A (100) film of AuIn8Bi2 (about 8 Å thick (on the ordered crystal's own axes), with Ag for the outermost In) was studied in PBEsol, where its vacuum work function equals 4.1 eV. Within PBEsol, CuIn2AsTe2(100) surface [No. 119] (6.5 Å thick layer) is found to have a vacuum work function of 4.5 eV. Within r2SCAN, YFeAl4(001) surface [No. 51] (6.7 Å thick layer) is found to have a vacuum work function of 3.7 eV. A (001) film of TiPdP (about 11 Å thick (on the ordered crystal's own axes), with Zr for the outermost Ti) was studied in HSE06, where its vacuum work function equals 3.4 eV. Sr2Ni4GeSi(10-10) surface [No. 164] (3.5 Å thick layer) was studied in HSE06, where its vacuum work function equals 3.7 eV. Within vdW-DF2, Ge9C(100) surface [No. 44] (5.8 Å thick layer) is found to have a vacuum work function of 4.9 eV. Within r2SCAN, ScFeAl2(110) surface [No. 123] (4.1 Å thick layer) is found to have a vacuum work function of 3.7 eV. Within PBEsol, ordered Ba0.5Ca0.5Au(110) surface [No. 123] (8.0 Å thick layer) is found to have a vacuum work function of 2.7 eV. The point defect V_S^0 (site 6 of 6) in a sheet of TaSn3S6Se2 (supercell size: 36 atoms) was studied in r2SCAN+SOC (remark: doubtful), where its vacuum work function equals 5.2 eV. Within r2SCAN, BaCaFeN2(010) surface [No. 12] (4.9 Å thick layer) (remark: not the ground state) is found to have a vacuum work function of 2.6 eV. The (11-20) surface of Sc4Ir3Ag [R-3m] (4.6 Å film) was studied in PBEsol, where its vacuum work function equals 3.7 eV. Within LDA, Ti2Ni3Cu3(10-10) surface [No. 155] (3.9 Å thick layer) is found to have a vacuum work function of 4.1 eV. Within r2SCAN+rVV10, the (001) surface of Ni6AuZn5 [P2/m] (6.2 Å film) (remark: doubtful: the cell's symmetry or starting geometry may have kept it from a lower structure) is found to have a vacuum work function of 5.0 eV. Within HSE06, Zr6FeCo5(010) surface [No. 65] (20.0 Å thick layer) is found to have a vacuum work function of 3.9 eV. The (10-10) surface of Ca3PdIn3Sn2 [P-62m] (13.1 Å film) was studied in HSE06, where its vacuum work function equals 3.5 eV. PdF3(10-10) surface [No. 150] (15.6 Å thick layer) was studied in HSE06, where its vacuum work function equals 8.7 eV. Within SOGGA, Sc2MnC2(010) surface [No. 12] (9.3 Å thick layer) is found to have a vacuum work function of 3.7 eV. Within vdW-DF, Co2AgCu(100) surface [No. 139] (7.1 Å thick layer) is found to have a vacuum work function of 4.2 eV. Within r2SCAN, MoNiCu2(110) surface [No. 99] (5.5 Å thick layer) is found to have a vacuum work function of 4.5 eV. Ti5Pd(110) surface [No. 123] (8.2 Å thick layer) was studied in MS1, where its vacuum work function equals 3.8 eV. Fe3Al2(100) surface [No. 43] (6.4 Å thick layer) was studied in HSE06 (remark: doubtful: the cells may differ in a second way, such as a distortion that only some of them made, so their differences needn't come from the stated change), where its vacuum work function equals 4.5 eV. Within SG4, TaIrGe(110) surface [No. 216] (12.6 Å thick layer) is found to have a vacuum work function of 4.4 eV. Within r2SCAN, ZrNb2CrC4(11-20) surface [No. 160] (6.3 Å thick layer) (remark: doubtful) is found to have a vacuum work function of 3.8 eV. BaAu2GeTe4(010) surface [No. 23] (15.9 Å thick layer) was studied in PBEsol, where its vacuum work function equals 4.7 eV.